Computed values

r2SCAN+rVV10 predicts that a surface Si atom (bonded to O, Si and 2 Ge, and to N of the adsorbate; 1.1 Å below the adsorbate-free surface's top heavy atom) beside intact adsorbed Hf(NMe2)4 on Si0.5Ge0.5(100), with OH on each dimer's Si and H on its Ge, on alternate sides of the row (coverage 0.82 per nm²) (remark: one random arrangement of the alloy; at best metastable, as a reacted form is lower) has a Si–O bond length of 1.86 Å, a Si-Si bond distance of 2.40 Å, a minimum Si–Ge bond length of 2.50 Å, a longest Si-Ge bond distance of 2.60 Å and a distance from surface Si to the bonded N atom of the adsorbate of 1.90 Å.